Q: What does r²SCAN+U give for a (201) slab of Mg7NiO8 (magnesium nickel oxide) (space group #123) (half a layer of Mg2O2 termination above Mg2O2 and MgNiO2)?
A: The mean surface energy is 1.49 J/m², the filled surface states above valence top is 0.55 eV, the empty surface states below conduction bottom is 0.50 eV and the mean tensile surface stress averaged over directions is 2.2 N/m.

Task: estimate the r2SCAN result for the (111) surface of NpAl2 (space group Fd-3m) (ending in Np over Al and, on the other side, ending in 3 Al over Np).
Answer: mean surface energy 1.36 J/m² and mean tensile surface stress averaged over directions 1.1 N/m

Task: estimate the r2SCAN result for the (11-1) surface of Cu2Ga2TeS3 (space group C2) (ending in CuGaTeS over Cu and, on the other side, ending in Ga over 2 S).
Answer: mean surface energy 0.44 J/m² and mean tensile surface stress averaged over directions 0.4 N/m

Q: What does r2SCAN give for the Sc4SiSe3 (101) surface (space group #139) (ScSe termination above ScSi and, on the other side, ScSe termination above ScSe and ScSi)?
A: The mean surface energy is 0.88 J/m² and the mean tensile surface stress averaged over directions is 1.1 N/m.